| Crystal | Symmetry | Case | Theory | Remark | Result |
|---|---|---|---|---|---|
| hexagonal TaB2 | P6/mmm, #191 | Ag_i diffusion | HSE06 on r2SCAN geometries | not checked against measurements; a hybrid on so coarse a k-mesh is unreliable in a metal | migration barrier (within the (001) plane) 3.61 eV |
| orthorhombic ZrSi2 | Cmcm, #63 | Sb diffusing by the vacancy mechanism, substitutional on the Si site, bound to V_Si, lattice parameters c < a < b | r²SCAN | not checked against measurements; activation energies built on it missed their lab check | migration barrier (within the (010) plane) 1.05 eV; upper bound on the migration barrier (in all three dimensions) 2.47 eV; top of the highest hop in which the guest moves (above the lowest guest-vacancy pair) 0.77 eV |
| diffusion of the interstitial C along the coincidence interface of tetragonal MoSi2(110) with N-terminated WC-type TaN(0001) | - | 4:9 heterointerface supercell, azimuthal angle 0.1°, misfit strain of 2.8% and 2.5% accommodated in TaN | RPBE | the same calculation in r2SCAN missed its lab check; an idealized interface; metastable, as the host can rebuild around the defect; some host atoms leave their sites in the lowest form | migration barrier (along [-111]) 1.45 eV; migration barrier (in the plane, perpendicular to [-111]) 1.45 eV; migration barrier in the easiest direction minus the bulk's 1.08 eV; migration barrier in the easiest direction minus the bulk's, plus the segregation energy -1.82 eV |
| the W adatom on Si/W-terminated C11b WSi2(103) | - | ideal cut | r²SCAN | this method missed its lab check on pure metals' adatoms; its lowest form is W on Si's site plus Si adatom; this ideal face wouldn't be stable in equilibrium | migration barrier (along [010]) 0.54 eV; migration barrier counted from the lowest metastable state on its path (along [010]) 0.35 eV; saddle-point energy relative to the unreconstructed defect (along [010]) 0.17 eV |